Task: estimate the r²SCAN+rVV10 result for cesium lead iodide (space group Cmcm, no. 63) (temperature: 200).
Answer: lattice thermal conductivity along c at 200 K by the Boltzmann equation in r2SCAN 0.84 W/(m K)